Calculated properties

* CaSnTeO6 (P312, trigonal): GGA-PBEsol n∞ (orientational average) 1.912, Δn (ne − no) -0.193
* MgBeSe2 (I-42d, tetragonal): GGA-PBEsol n∞ (orientational average) 2.351, Δn (ne − no) -0.010